[DFT (r2SCAN)] Zr6Ru5Pt (Immm): real permittivity ε′ at 633 nm = 1.2, imaginary permittivity ε″ at 633 nm = 18
[DFT (r2SCAN)] ScCu4Zn2Al (R-3m): V/N = 13.6 A^3/atom
[r2SCAN+rVV10] monoclinic barium bismuth antimonide (BaBiSb) (P2_1/m, no. 11): Fermi-level density of states = 0.12 per eV per atom
[hybrid DFT (HSE06)] monoclinic Fe2(C2O4)(HPO4)2·4H2O (P2_1/c, no. 14): calculated lowest direct bandgap = 4.11 eV
[DFT (r2SCAN)] hexagonal ScCuIn intermetallic (P-62m, no. 189): heat of formation = -0.43 eV per atom
[hybrid DFT (HSE06)] monoclinic rubidium bismuth neptunium selenide (Rb2BiNpSe4) (P2/m, no. 10): calculated lowest direct bandgap = 1.93 eV
[r2SCAN+rVV10] monoclinic AuBrF6 (P2_1, no. 4): principal EFG component Vzz at the Br site = -159 ×10²¹ V/m², quadrupole asymmetry parameter for bromine = 0.10, abs(CQ) for Br = 1184 MHz, highest pure quadrupole resonance frequency of bromine = 593 MHz
[DFT (r2SCAN)] tetragonal rubidium copper gold hydride (Rb2CuAuH6) (I4/mmm, no. 139): ⟨V_Bader⟩(Rb) = 26.2 Å3, ⟨V_Bader⟩(Cu) = 19.1 Å3, ⟨V_Bader⟩(Au) = 26.0 Å3, ⟨V_Bader⟩(H) = 8.9 Å3
[DFT (r2SCAN)] Cu2InAl3 (P-4m2): abs(CQ) for In = 15.0 MHz, highest pure quadrupole resonance frequency of indium = 2.50 MHz
[DFT (r2SCAN)] Pd2BiSb (Pbcm): number of 5s electrons per antimony atom in filled states = 1.7, occupied Sb 5s band centre relative to EF = -9.67 eV, number of 5p electrons per antimony atom in filled states = 3.2, occupied Sb 5p band centre relative to EF = -3.64 eV
[DFT (r2SCAN)] cubic Sc6Mg2CN (Fm-3m, no. 225): L* (CIELAB colour) = 74, a* = -1, CIELAB b* = 2, chroma in the CIE L*a*b* colour space = 2
[DFT (r2SCAN)] trigonal YSc2MgPt2 intermetallic (P-3m1, no. 164): partial DOS of Y 4d states at EF per eV and Y atom = 1.00, partial DOS of Sc 3d states at EF per eV and Sc atom = 0.73, partial DOS of Pt 5d states at EF per eV and Pt atom = 0.13
[DFT (r2SCAN)] tetragonal terbium rhodium germanide (Tb5Rh4Ge10) (P4/mbm, no. 127): number of 5d electrons per terbium atom in filled states = 2.2, occupied Tb 5d band centre relative to EF = -2.77 eV, number of 4d electrons per rhodium atom in filled states = 8.3, occupied Rh 4d band centre relative to EF = -3.01 eV, number of 4s electrons per germanium atom in filled states = 1.4, occupied Ge 4s band centre relative to EF = -8.79 eV
[r2SCAN+U] monoclinic NiB2O4 (nickel metaborate) (C2/c, no. 15): magnetization M = 0.00 μ_B/atom
[DFT (r2SCAN)] tetragonal Sc2RuGa intermetallic (P4/mmm, no. 123): principal EFG component Vzz at the Sc site = -0.13 ×10²¹ V/m², quadrupole asymmetry parameter for scandium = 0.00, abs(CQ) for Sc = 0.707 MHz, highest pure quadrupole resonance frequency of scandium = 0.152 MHz, principal EFG component Vzz at the Ru site = 6.19 ×10²¹ V/m², quadrupole asymmetry parameter for ruthenium = 0.00
[r2SCAN+rVV10 shifted to the HSE06 gap] rhombohedral thorium plutonium bromide (ThPuBr6) (R-3, no. 148): long-wavelength refractive index = 2.24, high-frequency dielectric constant ε∞ = 5.00, optical constant n at 589 nm = 1.80, double refraction at long wavelengths = 0.079, Δn at 589 nm = 0.206, E_onset (direct absorption, α = 1/μm) = 1.30 eV
[DFT (r2SCAN)] Ti4CuC3 (P63/mmc): maximum ρλ over the transport axes = 22.1 ×10⁻¹⁶ Ω m², current spin polarization = 4 %
[r2SCAN+rVV10 shifted to the HSE06 gap] monoclinic rubidium calcium hafnium telluride (Rb2CaHfTe4) (P2/m, no. 10): long-wavelength refractive index = 2.64, high-frequency dielectric constant ε∞ = 6.97, optical constant n at 589 nm = 3.09, double refraction at long wavelengths = 0.328, Δn at 589 nm = 0.526, E_onset (direct absorption, α = 1/μm) = 1.10 eV
[r2SCAN+U] trigonal ZnUSbO6 (P-31c, no. 163): energy above the convex hull = 13 meV atom⁻¹, density ρ = 7.80 g/cm^3
[DFT (r2SCAN)] orthorhombic LiBiO3 (lithium bismuthate) (Pccn, no. 56): energy above the convex hull = 0.0 meV atom⁻¹, atomization energy per atom = 3.82 eV per atom, density ρ = 7.46 g/cm^3, formation energy per atom including spin-orbit coupling = -1.248 eV per atom
[DFT (r2SCAN)] tetragonal cesium sodium silver fluoride (Cs4NaAg3F12) (I4/mmm, no. 139): maximum sphere-projected spin moment = 0.84 μ_B
[DFT (r2SCAN)] orthorhombic VPd3Pt intermetallic (Cmcm, no. 63): V/N = 14.7 A^3/atom
[DFT (r2SCAN)] Sr2LaF7 (P3m1): principal EFG component Vzz at the La site = 6.04 ×10²¹ V/m², quadrupole asymmetry parameter for lanthanum = 0.00, abs(CQ) for La = 30.1 MHz, highest pure quadrupole resonance frequency of lanthanum = 6.44 MHz
[DFT (r2SCAN)] Sr3PtSn3 (C2/m): DOS at the Fermi level (SOC included) = 0.33 per eV per atom
[DFT (r2SCAN)] orthorhombic Sc3CoRu2 intermetallic (Cmmm, no. 65): heat of formation = -0.48 eV per atom
[r2SCAN+rVV10] orthorhombic thallium silver plutonium telluride (TlAgPuTe3) (Cmcm, no. 63): DOS effective mass md* of the conduction band = 4.0 m_0, effective density of states in the conduction band at 300 K = 2e+20 per cm³, energy separation to the next conduction band of the same spin = 0.01 eV, hole effective mass mp* = 2.1 m_0, valence-band density-of-states effective mass = 5.3 m_0, effective DOS Nv (T = 300 K) = 3e+20 per cm³
[r2SCAN+rVV10] cubic Rb2SbBr6 (rubidium hexabromoantimonate(IV)) (Fm-3m, no. 225): plasma frequency = 1.54 eV, rms Fermi velocity ⟨v_F²⟩^(1/2) = 2.96 ×10⁵ m/s, λ × ρ0 = 62.9 ×10⁻¹⁶ Ω m²
[DFT (r2SCAN)] cubic Ga27As26N (F-43m, no. 216): distance between the nearest gallium and nitrogen atoms = 2.08 Å, distance between the nearest gallium and arsenic atoms = 2.43 Å
[DFT (r2SCAN)] orthorhombic Sr2Cu2In intermetallic (Cmmm, no. 65): interband contribution to ε2 at 0.5 eV = 65, interband contribution to ε2 at 0.75 eV = 30, interband contribution to ε2 at 1 eV = 20, interband contribution to ε2 at 1.25 eV = 14, interband contribution to ε2 at 1.5 eV = 14, interband contribution to ε2 at 2 eV = 7.0
[DFT (r2SCAN)] Mn2RhPt (P4/mmm): L* (CIELAB colour) = 84, a* = -2, CIELAB b* = -1, chroma in the CIE L*a*b* colour space = 3
[DFT (r2SCAN)] monoclinic LaNiAu intermetallic (C2/m, no. 12): heat of formation = -0.57 eV per atom
[r2SCAN+rVV10] monoclinic PdSiS3 (C2/m, no. 12): C46 = 2.0 GPa